Simulation summary

Formula, Space group, Case, Method, Remark, Result
hydroxylated monoclinic HfO₂ (-111) with terminal and bridging OH densities of 2.3 and 2.3 nm⁻² respectively, -, "reaction O-H* + NbCl5 → O-NbCl4* + HCl (first ligand exchange), 1.31 nm² cell", rev-vdW-DF2//r2SCAN+rVV10, not checked against measurements; includes a rearrangement of the surface; other bonds change too, ΔE_ads of the pre-reaction complex (negative when bound) -2.64 eV
monoclinic ZrO2, P21/c, "Sc on Zr's site next to interstitial H, charge -1, spin 1/2, about C1 symmetry, nucleus: Sc with 7 O at 2.09 to 2.23 Å and 1 H at 2.27 Å, part of the defect, 4.18 Å from the atom with the most spin", r2SCAN on HSE06 geometries, this charge is never the stable one, Voronoi spin population of the atom 0.007 electrons
"Ru(0001), with a full layer of H in fcc hollows", -, "N atom (bonded to 2 C and Al, and to Ru of the surface; one of 2 alike) of intact adsorbed Al(NMe2)3, coverage 0.99 per nm²", PBEsol ΔSCF on r2SCAN+rVV10 geometries, not checked against measurements; a bond of the surface opens, "core-level N 1s binding-energy shift (relative to N bonded to 2 C and Al in gaseous Al(NMe2)3, after adding the adsorbate-free surface's work function) -0.60 eV"
gas-phase dissociative electron attachment e⁻ + CoCp(PMe3) → CoCp⁻ + PMe3, -, -, B2GP-PLYP-D3(BJ)//ωB97X-D3(BJ), not checked against measurements; a structure keeps a stray imaginary mode, thermochemical threshold Eth(0 K) 1.37 eV
polar orthorhombic Hf₀.₅Zr₀.₅O₂ (space group Pca2_1) with 6.25% of the cations replaced by Y and 3.12% of the anions replaced by H, -, "stress-free, one quasi-random Hf15Zr15Y2O62H2 cell, lowest unconstrained path found for polarization reversal in 32 formula units", HSE06 on r2SCAN+rVV10 geometries, not checked against measurements, polarisation switching barrier 55.5 meV per formula unit
F_O in amorphous In-Ga oxide (In:Ga = 3:1), -, "at an O site originally bonded to Ga at 1.81 Å, Ga at 1.99 Å, In at 2.10 Å", HSE06 (relaxed in HSE06), a learned potential made the glass; not checked against measurements; one site in one model, "Fermi level, counted upwards from the conduction band minimum, at which the ion takes two electrons and parts into a neutral O vacancy and a distant ion (charge +1) 0.73 eV"
"CaTiO₃ in the perovskite structure with 1 Bi and 1 Sc substituting for Ca and Ti, respectively, per 8 f.u.", -, "one quasi-random cell, stress-free, space group P1, pseudocubic axes a ≤ b ≤ c", LDA, "the same calculation in r2SCAN+rVV10 missed its lab check; the perovskite cell's tilts and polarity may come from its cation order; functionals disagree on how polar it is; the cell is polar, so this may be a frozen ferroelectric's response", soft-mode frequency along the a axis 81 cm-1; b-axis soft-mode frequency 60 cm-1; frequency of the c-polarised soft phonon 60 cm-1; soft-mode dielectric strength normalised to the sum over all polar phonons (E ∥ a) 0.31; relative contribution of the soft mode to the lattice dielectric constant along b 0.12; relative weight of the soft mode in the phonon part of the permittivity (E ∥ c) 0.12
α-quartz GeO2, P3121, Li on Ge's site, G0W0 from r2SCAN + r2SCAN relaxation energies, an unsure finite-size correction; the host's gap may be too narrow; the carriers probably lie mostly on the host's atoms; not converged with the cell's size; not checked against measurements, (2-/3-) level relative to the valence band maximum 4.84 eV
luzonite Ga₀.₇₅Al₀.₂₅As, P-43m, "Cu at the Al position (CuAl), an ordered alloy", HSE06, less sure for a partly filled d or f shell; this method missed its lab check, (0/-) level relative to the valence band maximum 0.27 eV; (0/-) level's depth below the conduction band minimum 1.40 eV; (-/2-) level relative to the valence band maximum 0.72 eV; (-/2-) level's depth below the conduction band minimum 0.95 eV
beryllium, P6₃/mmc, "in shear on (10-10) along [-12-10], other stresses relaxed", PBEsol, -, true stress in shear at 1.4% strain 1.98 GPa; true stress in shear at 3.5% strain 4.86 GPa; true stress in shear at 7% strain 9.12 GPa; true stress in shear at 10.5% strain 12.3 GPa; true stress in shear at 12.2% strain 13.4 GPa; true stress in shear at 14% strain 14.0 GPa
the transition state of the gas-phase addition OsO4 + BCl3 → OsO3(BCl2O)Cl, -, "singlet path, step 1 of 2", ωB97X-D3(BJ), -, length of the B–Cl bond that is cleaved in the reaction 1.83 Å; Mayer bond order of the B–Cl bond broken in the reaction 1.08; r_Os–Cl (bond formed during the reaction) 3.09 Å; Mayer bond order (MBO) of the Os–Cl bond created during the reaction 0.19; r_B–O (bond formed during the reaction) 1.71 Å; Mayer bond order (MBO) of the B–O bond created during the reaction 0.56
"substitutional Ti on Ni sites at the NiAl(110)/TaN(0001) interface (WC-type TaN, Ta-terminated)", -, "one solute atom per 1.51 nm², matched at 13:20 surface cells, rotated by 16.1°, TaN strained by 1.5% and -0.6%", r2SCAN, "not checked against measurements; an idealized interface, with no sites tried inside the TaN; the host has moments that may be an artifact; the conductor would break within itself first", "free-surface segregation energy from a substitutional site in bulk NiAl (negative if bound), solute on the NiAl fracture surface -0.99 eV"
interstitial H near the interface of SiO2 on Si0.5Ge0.5(001) strained to Si, -, "5.4 Å into the amorphous SiO2 from interface 1, bonded to 1 O at charge +1, bonded to 1 Si at charge -1", TASK, one site in one model; its depth differs with its charge; the same calculation in HSE06 missed its lab check, "E(+1/-1) − EV, with EV of Si₀.₅Ge₀.₅ 0.04 eV"
elemental silicon, -, "Au–Se complex (AuSi–SeSi), charge +2, spin 1/2, about Cs symmetry, nucleus: Si with 4 Si at 2.35 to 2.36 Å, 3.74 Å from the atom with the most spin", PBEsol on HSE06 geometries, the isotropic part lacks core polarization, ²⁹Si isotropic hyperfine coupling constant -8.08 MHz; anisotropic part b of the silicon-29 hyperfine interaction (where A∥ = a + 2b) -3.10 MHz
[Ca(C₂H₇O₇P₂)(H₂O)₅]⁺(aq), -, "distorted pentagonal bipyramidal, singlet, ligand bound by 2 phosphoryl O, protonated at alcohol O and phosphoryl O ×3; ligand, in any protonation state: 1-hydroxyethane-1,1-diphosphonate", ωB97M-V/SMD//B3LYP-D4 with no outer waters, -, ε_HOMO -9.961 eV; lowest unoccupied molecular orbital (LUMO) energy (state may be diffuse) 0.432 eV; implicit-solvent free energy of solvation -356.8 kJ mol⁻¹; μ (center-of-mass origin) 16.42 D
O interstitial near the amorphous HfO₂/amorphous InGaZnO₄ interface, -, "0.0 Å into the amorphous HfO2 from interface 1, bonded to 2 O at charge +2, bonded to 1 Ga + 1 Hf + 1 Zn at charge -2, Fermi level at the VBM of amorphous InGaZnO4, against O2 molecules", HSE06, one site in one model; not checked against measurements, "ΔEf, charge state +1 -0.62 eV"
"SiH₃Cl on N(CH₃)₂-covered, Si-terminated NbSi₂(10-12) (N(CH₃)₂ coverage 3.9 nm⁻²)", -, 1.53 nm² cell, optB88-vdW//rev-vdW-DF2, the same calculation in rev-vdW-DF2 missed its lab check on clean surfaces; an adsorbed state may be short-lived; it binds differently on the clean surface, adsorption energy relative to that on the clean surface (positive = destabilized) 0.42 eV
Cu_Ga near the a-Al₂O₃/a-InGa₃Zn₂O₈ interface, -, "0.4 Å into the amorphous InGa3Zn2O8 from interface 1, at a site bonded to 4 O, Fermi level at the VBM of amorphous InGa3Zn2O8, against fcc Cu and α-Ga", HSE06, one site in one model; not converged with the cell's size; a hybrid's energy for a metal is a doubtful reference; not checked against measurements, "ΔEf, charge state -2 8.66 eV"
"surface reaction CH₃N(CH₂)CH₂* → CH₂N(CH₂)CH₂* + H* over η2-CuAl(001) (Al/Cu termination, b < c < a setting)", -, -, rev-vdW-DF2, -, "breaking C-H bond distance at the TS 1.75 Å; transition-state imaginary-mode wavenumber with immobile slab atoms, sign dropped 466 cm-1; transition-state net Bader charge of the adsorbate -1.44 e; zero-point energy correction to the forward activation energy -0.16 eV"
m-HfO₂(001) between two Ti₃AlC(001) contacts, -, O atom (bonded to 3 Hf at 2.00 to 2.14 Å; 2.7 Å from the defect's centre; 4.3 Å into the monoclinic HfO2(001) from the electrode's outer plane) at Mg on Hf's site (2.9 Å into the monoclinic HfO2(001) from the electrode's outer plane) in a stack, r2SCAN ΔSCF, atoms' shifts narrowly missed their lab check; one small model of the interface; the stack's own moments are left out; the oxide's binding energies are probably too high, "O 1s core-electron binding energy (CEBE) from the Fermi level, with one-line calibration to experiment 531.35 eV"
clean β-Si₃N₄(0001) surface, -, "surface Si atom (bonded to 3 N, and to I of the adsorbate; 0.2 Å below the adsorbate-free surface's top heavy atom) beside reacted SiH2I2 (split into H2ISi (on N and Si) and I (on Si)), coverage 0.67 per nm²", PBEsol ΔSCF on r2SCAN+rVV10 geometries, "its lab check passed, but had no case like this; the surface is metastable, as it has a lower form; other products may be lower", "EB(Si 2p3/2) (adsorbate-free surface E_vac = 0, calibrated to one experimental line) 107.55 eV; Si 2p3/2 binding energy shift relative to the substrate peak 0.82 eV"
amorphous In-Ga oxide (In:Ga = 1:1), -, "In atom (bonded to 5 O; 3.86 Å from the defect) at interstitial H (charge -1; as a hydroxyl; nearest metals In at 2.4 Å, Ga at 2.6 Å, In at 2.8 Å, Ga at 3.1 Å and Ga at 3.3 Å)", r2SCAN, "not checked against measurements; a learned potential made the glass; metals trap two of the electrons, and in HSE06 such forms are almost never as stable as charge +1; without the cell's charged background, about 0.2 eV higher per unit of positive charge; with the core hole its sign may differ", initial-state In 1s core-level binding energy shift relative to the In average in the defect-free film 0.23 eV; initial-state ΔBE(In 1s) vs. the same atom without the defect 0.03 eV
ordered Hf₀.₅Zr₀.₅O₂, Pc, "La–La complex (LaHf–LaZr), an ordered alloy, in its lowest form at each charge", HSE06, the pair may not be bound; not checked against measurements, "E_f(strained) − E_f(unstrained) for q = -2 at EF = E_VBM, hydrostatic ΔV/V0 = -1.5% 608 meV; E_f(strained) − E_f(unstrained) for q = -2 at EF = E_VBM, hydrostatic ΔV/V0 = +1.5% -577 meV; strain-induced shift in formation energy under -2% in-plane biaxial strain on (001), q = -2, EF = E_VBM 970 meV; strain-induced shift in formation energy under +2% in-plane biaxial strain on (001), q = -2, EF = E_VBM -943 meV; formation energy change ΔE_form at the VBM for defect charge -2 (uniaxial stress ∥ [100], -1% strain) 112 meV; formation energy change ΔE_form at the VBM for defect charge -2 (uniaxial stress ∥ [100], +1% strain) -109 meV"
zircon-type hafnium(IV) silicate, -, "La–H complex (La_Hf–Hᵢ), charge +1, spin 1/2, about C1 symmetry, nucleus: H with 1 O at 0.99 Å and 1 La at 2.64 Å, part of the defect, 6.73 Å from the atom with the most spin", PBEsol on HSE06 geometries, the defect's images may have set the spin's place, A_iso(¹H) 0.03 MHz; ¹H dipolar hyperfine coupling T (A∥ = a_iso + 2T) 0.27 MHz; Voronoi spin population of the atom 0.000 electrons